monoclinic Ti2HgBr4 in C2/m, neutral v_Br (site 2 of 2), 28-atom cell | PBEsol | mean outward shift of the defect site's first shell of neighbours 0.051 Å | largest shift of a host atom 0.110 Å
monoclinic La3RuTe in C2/m | PET-OMat-S (machine-learned potential) | bulk modulus 41 GPa
orthorhombic ScIn2AlN4 in Amm2, Mg_Sc, 1 in 4 | PBEsol (remark: doubtful) | net spin moment of the cell 0.440 μB | largest spin moment on one atom 0.047 μB
tetragonal PbO in I4/m, Bi_Pb, 1 in 12 | rVV10 | substitution energy 0.64 eV